| formula | space group | functional | first-step O2 uptake by mass [%] |
|---|---|---|---|
| In2TeS4 | I-4 | r2SCAN+rVV10 | 39.5 |
| Hg2SiSe2S2 | C2 | r2SCAN+rVV10 | 4.9 |
| NaZn2GaSe4 | I-4 | r2SCAN+rVV10 | 3.2 |
| Bi2TeS2 | R3m | r2SCAN+rVV10 | 7.9 |